Simulation summary

Crystal, Space group, Case, Theory, Remark, Result
Rb₃Al₂(PO₄)₃, "Cmc2₁, No. 36", -, DFT-r2SCAN, -, energy above hull 6 meV/atom; cohesive energy 5.40 eV/atom; density 3.02 g/cm³
Rb₂(NH₃)₂C₂, "C2/m, No. 12", -, DFT-r2SCAN, -, rms displacement along one axis at 0 K (Rb) 0.058 Å; rms displacement along one axis at 0 K (C) 0.088 Å; rms displacement along one axis at 0 K (N) 0.086 Å; rms displacement along one axis at 0 K (H) 0.143 Å
EuI₂, "P2₁/c, No. 14", -, r2SCAN+rVV10 and HSE06, -, highest polar longitudinal frequency 136 cm-1
Ag₂SnSeS₂, "Cmc2₁, No. 36", p-type transport, HSE06 with spin–orbit coupling, -, Seebeck coefficient at 300 K (doping 1e+18 per cm³) 575 μV/K; Seebeck coefficient at 300 K (doping 1e+19 per cm³) 379 μV/K; Seebeck coefficient at 300 K (doping 1e+20 per cm³) 196 μV/K; Seebeck coefficient at 300 K (doping 1e+21 per cm³) 72 μV/K
AgMgInSe₃, "Cm, No. 8", p-type transport, r2SCAN with spin–orbit coupling, "The undoped crystal's own electrons and holes change the coefficient by 10 μV/K or more up to 10¹⁸ per cm³ at 600 K and up to 10¹⁹ at 900 K, and the second set's often at heavier doping and lower temperature too. Those values hang on the gap, and on giving electrons and holes the same relaxation time. r2SCAN usually makes a gap too narrow. HSE06 gives these bands a gap of 1.21 eV", Seebeck coefficient at 900 K (doping 1e+18 per cm³) 28 μV/K; Seebeck coefficient at 900 K (doping 1e+19 per cm³) 467 μV/K; Seebeck coefficient at 900 K (doping 1e+20 per cm³) 293 μV/K; Seebeck coefficient at 900 K (doping 1e+21 per cm³) 103 μV/K
K₂Se₂, "P-62m, No. 189", -, HSE06 with spin–orbit coupling, -, "undoped conductivity over relaxation time (a, 900 K) 0.00013 ×10¹⁸ per Ω m s; undoped conductivity over relaxation time (c, 900 K) 0.0028 ×10¹⁸ per Ω m s"
NiAs-type PtSn, P63/mmc, at 300 K, DFT-r2SCAN, -, cubic forces at classical thermal displacements percent of harmonic 21; four phonon percent of heat carrying phonons scattering 9; tunnelling percent of conductivity 2
BaSnS₂, "P2₁/c, No. 14", electron carriers, r2SCAN with spin–orbit coupling, -, Seebeck coefficient at 300 K (doping 1e+18 per cm³) -509 μV/K; Seebeck coefficient at 300 K (doping 1e+19 per cm³) -314 μV/K; Seebeck coefficient at 300 K (doping 1e+20 per cm³) -147 μV/K; Seebeck coefficient at 300 K (doping 1e+21 per cm³) -46 μV/K
Rb₃CrF₇, "P4/mbm, No. 127", -, r2SCAN+U, -, percent change of axes for 1 percent of volume (a) 0.41; percent change of axes for 1 percent of volume (c) 0.19
ordered Ga₀.₇₅Al₀.₂₅N, "P-43m, No. 215", -, DFT-r2SCAN, -, band edge's slope at 300 K (valence edge at a fixed lattice) 0.15 meV/K; band edge's zero point shift (valence edge at a fixed lattice) 132 meV; band edge's shift at 300 K (valence edge at a fixed lattice) 157 meV
ZnInAsTe, "R3m, No. 160", -, r2SCAN+rVV10 and r2SCAN, -, mean electronic permittivity 10.18
Pr₄O₄(PO₄)Cl, "Pmn2₁, No. 31", -, DFT-r2SCAN, signs depend on the cell's orientation, piezoelectric strain coefficient (d15) 29.0 pC/N; piezoelectric strain coefficient (d24) -1.0 pC/N; piezoelectric strain coefficient (d31) -0.6 pC/N; piezoelectric strain coefficient (d32) -0.3 pC/N; piezoelectric strain coefficient (d33) 0.4 pC/N